First-principles data

[MACE-MPA-0 (machine-learned potential)] MgZn2Se3 (P-3m1) (remark: without LO-TO splitting): top optical phonon = 316 cm⁻¹
[DFT (PBEsol)] ZrCoGa2 (Cmcm) (remark: without LO-TO splitting): top optical phonon = 274 cm⁻¹